Computed values

O vacancy with added 2 H near the interface of SiO2 on relaxed Si0.25Ge0.75(001), d_int = 0.0 Å (in a-SiO₂, from interface #1) by r2SCAN (remark: one site in one model; not checked against measurements) -> binding energy (positive if bound) relative to 2 separate atoms of interstitial H 8.6 Å into the Si0.25Ge0.75 (Fermi level at the VBM of Si0.25Ge0.75) 2.60 eV, binding energy (positive if bound) relative to 2 separate atoms of interstitial H 8.6 Å into the Si0.25Ge0.75 (Fermi level at mid-gap of Si0.25Ge0.75) 2.80 eV, binding energy (positive if bound) relative to 2 separate atoms of interstitial H 8.6 Å into the Si0.25Ge0.75 (Fermi level at the CBM of Si0.25Ge0.75) 2.32 eV